{"compound": "thermal ALD of Mo3Si on Si-terminated Mo3Si(110) using Mo(C6H6)2, Si2Cl6 and H2 in sequence", "system": "doses: 10 Pa for 2 s then 100 Pa for 10 s then 100 Pa for 10 s, with 5 s purges", "method": "a mean-field microkinetic model on rev-vdW-DF2 (worse than guessing on published processes)", "remark": "this model missed its lab check; the model has no sink for the precursor's carbon, so any that stays limits growth; some by-products' volatility is assumed; self-limited growth, off the film's composition, with solid C favoured", "net growth per cycle (GPC) of Mo at 300 °C [atoms/nm²]": 0.53, "net growth per cycle (GPC) of Si at 300 °C [atoms/nm²]": 1.1, "net growth per cycle (GPC) of Mo at 400 °C [atoms/nm²]": 1.2, "net growth per cycle (GPC) of Si at 400 °C [atoms/nm²]": 1.9}
{"compound": "thermal-mode ALD of MoSi2, step 1 MoF5, step 2 SiH3Cl, on the Si-terminated tetragonal MoSi2(112) growth surface", "system": "doses: 10 Pa for 2 s then 100 Pa for 10 s, with 5 s purges", "method": "a mean-field microkinetic model on rev-vdW-DF2 (worse than guessing on published processes)", "remark": "this model missed its lab check; growth from the precursor alone may be false; saturation is unsure, as dense layers rebuild the surface; by-products leave only because the model's crowding weakens their binding; unlimited, CVD-like growth from an endless supply of gas, off the film's composition; the outcome rests on a by-product's vapour pressure, which is very unsure", "net growth per cycle (GPC) of Mo at 100 °C [atoms/nm²]": 2100, "net growth per cycle (GPC) of Si at 100 °C [atoms/nm²]": 0.00}
{"compound": "thermal ALD of molybdenum films on Mo(110) from MoOF4, with NH3 as the second reactant", "system": "doses: 10 Pa for 2 s then 100 Pa for 10 s, with 5 s purges", "method": "a mean-field microkinetic model on rev-vdW-DF2 (worse than guessing on published processes)", "remark": "this model missed its lab check; saturation is unsure, as dense layers rebuild the surface; no growth of Mo, with solid MoN favoured; that may be false, as this functional puts deposition too far uphill", "net growth per cycle (GPC) of Mo at 100 °C [atoms/nm²]": 0.00, "net growth per cycle (GPC) of Mo at 200 °C [atoms/nm²]": 0.00, "net growth per cycle (GPC) of Mo at 300 °C [atoms/nm²]": 0.00, "net growth per cycle (GPC) of Mo at 400 °C [atoms/nm²]": 0.00}